Calculated properties

Within RPBE//rev-vdW-DF2, the reaction Rh(C2H4)2(acac)(g) + 43/4 O2(g) → Rh(s) + 7 CO2(g) + 2 CO(g) + 15/2 H2O(g) (acac: acetylacetonate) (remark: this method missed its lab check, putting depositions too far uphill) is found to have an electronic energy change of the reaction, ΔE of -42.46 eV, a free energy of reaction, ΔGr, at 200 °C and a partial pressure of 1 bar for each gas of -45.47 eV, a free energy of reaction, ΔGr, at 300 °C and a partial pressure of 1 bar for each gas of -46.12 eV and a free energy of reaction, ΔGr, at 400 °C and a partial pressure of 1 bar for each gas of -46.76 eV. the gas-phase reaction BH2(NMe2) → BH3 + MeN=CH2 was studied in transition-state theory on ωB97M(2)//ωB97M-V (remark: not checked against measurements; the saddle lies below the separated products), where its log10 k∞ (s⁻¹) at 200 °C equals -12.3, its log10 k∞ (s⁻¹) at 300 °C equals -7.7 and its log10 k∞ (s⁻¹) at 400 °C equals -4.5. Within ωB97X-D3(BJ), MoOCl4 + H2O → Mo(OH)2Cl4 (addition, gas phase) is found to have a q(Mo) (Hirshfeld, product) of 0.84 e. Y2Au2Sn in P4_2/mnm, tetragonal (r2SCAN structure) was studied in HSE06 + Boltzmann transport with a constant relaxation time (remark: the same calculation in r2SCAN missed its lab check on Hall coefficients for a constant mean free path; so anisotropic that a polycrystal's value can lie far from the mean), where its ordinary Hall coefficient R0 at 295 K in a weak field parallel to a (negative for electron-like carriers) equals -3.18 ×10⁻¹⁰ m³/C, its RH (ordinary, B → 0, B ∥ c, T = 295 K, negative if electron-like) equals 5.55 ×10⁻¹⁰ m³/C and its low-field ordinary Hall constant at 295 K, averaged over field directions (positive if hole-like) equals -0.274 ×10⁻¹⁰ m³/C. Within rev-vdW-DF2, SiMe3(NEt2) adsorbed on bare W(110) (coverage 0.88 per nm², intact) is found to have a shortest adsorbate–surface H–W distance of 2.20 Å. Within RPBE at r²SCAN's lattice, N_Si in β-Si3N4 (charge +2, Cs symmetry) is found to have an interatomic distance d_N–N from the defect N, averaged over 3 adjacent N atoms of 1.367 Å. Tl-doped InAs (F-43m, 6.25% of In sites substituted, 1.1×10²¹ cm⁻³) (periodic array of neutral dopants, at the undoped r2SCAN+rVV10 lattice, no spin-orbit coupling) was studied in LAK on r²SCAN geometries (remark: not checked against measurements), where its ΔEV on doping (host-core aligned) equals 0.034 eV, its unfolded spectral weight of the valence band maximum equals 99 %, its Tl contribution to the valence band maximum equals 2.1 %, its conduction-band shift ΔEc relative to the undoped crystal, aligned at the host cores equals -0.091 eV, its CBM spectral weight equals 98 % and its CBM weight on Tl equals 5.2 %. Within RPBE//rev-vdW-DF2, the reaction C2* → 2 C* on Ru(0001) precovered with 11.8 F per nm² (1.02 nm² cell) (remark: not checked against measurements; the layer rearranges into a higher form than its reference, and a lower one may exist) is found to have an energy of reaction with all species adsorbed separately of 0.08 eV. gaseous Ge(SiMe3)Cl3 (name: trichloro(trimethylsilyl)germane) was studied in binary-encounter-Bethe (BEB) theory on Hartree-Fock orbitals with an ωB97M-V threshold (remark: not checked against measurements), where its total electron-impact ionization cross section at 70 eV equals 23.3 Å², its total electron-impact ionization cross section at 100 eV equals 22.4 Å², its total electron-impact ionization cross section at 200 eV equals 17.3 Å², its total electron-impact ionization cross section at 500 eV equals 9.91 Å² and its total electron-impact ionization cross section at 1000 eV equals 5.94 Å². Within r²SCAN, an O atom (bonded to 1 In and 2 Ga; 2.90 Å from the defect) at an O vacancy (charge 0; the missing O was bonded to 1 In, 2 Ga and 1 Zn; nearest metals Ga at 1.6 Å, In at 2.1 Å, Ga at 2.2 Å, Zn at 2.5 Å and Ga at 2.9 Å) in low-density non-crystalline InGaZnO4 (mass density 4.75 g/cm³) (remark: such values missed their lab check; a learned potential made the glass) is found to have a ¹⁷O quadrupolar coupling constant C_Q of 5.69 MHz and a ηQ of 0.15. An inhibitor layer of 1,2,4-triazole (bound by triazole → C2H2N3* + ½ H2) on clean TiN(100) surface (1.78 nm² cell) was studied in r²SCAN+rVV10 (remark: this method missed its lab check on layers' densities and losses), where its differential reaction energy per molecule between coverages of 0 and 0.6 nm⁻² equals -2.02 eV, its differential reaction energy per molecule between coverages of 0.6 and 1.1 nm⁻² equals -1.97 eV, its differential reaction energy per molecule between coverages of 1.1 and 1.7 nm⁻² equals -1.97 eV, its differential reaction energy per molecule between coverages of 1.7 and 2.2 nm⁻² equals -2.02 eV, its differential reaction energy per molecule between coverages of 2.2 and 3.4 nm⁻² equals -1.92 eV and its differential reaction energy per molecule between coverages of 3.4 and 3.9 nm⁻² equals -1.94 eV. LaIrAs in I4_1md, tetragonal (r2SCAN structure) was studied in LAK + Boltzmann transport with a constant relaxation time (remark: the same calculation in r2SCAN missed its lab check on Hall coefficients for a constant mean free path; a component's sign depends on the scattering that is assumed), where its ordinary Hall coefficient R0 at 295 K in a weak field parallel to a (negative for electron-like carriers) equals 2.16 ×10⁻¹⁰ m³/C, its RH (ordinary, B → 0, B ∥ c, T = 295 K, negative if electron-like) equals -0.593 ×10⁻¹⁰ m³/C and its low-field ordinary Hall constant at 295 K, averaged over field directions (positive if hole-like) equals 1.24 ×10⁻¹⁰ m³/C.